DFT results

| compound | symmetry | system | theory | remark | result |
|---|---|---|---|---|---|
| ordered CaSe0.8Te0.2 | I4/m, no. 87 | - | r²SCAN | - | directionally averaged hole effective mass (harmonic mean) 0.422 mₑ |
| AsCdK4P | R3m, no. 160 | - | SCAN | doubtful | directionally averaged hole effective mass (harmonic mean) 2.150 mₑ |
| As5B6Sb | Pm, no. 6 | -2% (100) biaxial strain | PBEsol | - | directionally averaged hole effective mass (harmonic mean) 0.237 mₑ; E(ε) − E(0) 12.43 meV atom⁻¹; average in-plane normal stress (+ tensile, − compressive) -7.125 GPa |
| Cl6LiNb | R-3, no. 148 | - | r²SCAN | - | directionally averaged hole effective mass (harmonic mean) 1.552 mₑ |
| C5H7Br2N5 | Pnma, no. 62 | in the unit cell of C5H7Cl2N5 | TASK | doubtful | directionally averaged hole effective mass (harmonic mean) 1.953 mₑ |
| coesite (SiO2) | C2/c | - | r²SCAN | - | directionally averaged hole effective mass (harmonic mean) 3.487 mₑ |
| As3Ga2K2 | P2_1/c, no. 14 | +1.5% [100] uniaxial strain | GAM | - | directionally averaged hole effective mass (harmonic mean) 0.395 mₑ |
| 2H-YCuO2 | P63/mmc | - | MN15-L | doubtful | directionally averaged hole effective mass (harmonic mean) 3.994 mₑ |